Calculated properties

U-Al compound UAl₄ [Imma] by r2SCAN → average Bader charge of U 0.78 e, average Bader charge of Al -0.20 e
Ti₄VN₅ (titanium vanadium nitride) [C2/m] by r2SCAN → average Bader charge of Ti 1.86 e, average Bader charge of V 1.57 e, average Bader charge of N -1.81 e
Ca-Sc-Ag-Au compound CaScAgAu [F-43m] by r2SCAN → average Bader charge of Ca 1.36 e, average Bader charge of Sc 1.55 e, average Bader charge of Ag -1.14 e, average Bader charge of Au -1.76 e
NiPtPoO₆ [P4₂nm] by r2SCAN+U → average Bader charge of Ni 1.44 e, average Bader charge of Pt 1.77 e, average Bader charge of Po 2.86 e, average Bader charge of O -1.01 e
P₄S₃I₂ [P-1] by r2SCAN+rVV10 → average Bader charge of P 0.52 e, average Bader charge of S -0.60 e, average Bader charge of I -0.14 e
Yb-Mg-Sn compound YbMgSn [P-62m] by r2SCAN → average Bader charge of Yb 1.28 e, average Bader charge of Mg 1.40 e, average Bader charge of Sn -2.68 e
C4H11N9O8 [P-1] by r2SCAN+rVV10 → average Bader charge of C 1.34 e, average Bader charge of H 0.62 e, average Bader charge of O -0.88 e, average Bader charge of N -0.58 e
Y₅Rh₂Ge (yttrium rhodium germanide) [I4/mcm] by r2SCAN → average Bader charge of Y 1.41 e, average Bader charge of Rh -2.30 e, average Bader charge of Ge -2.35 e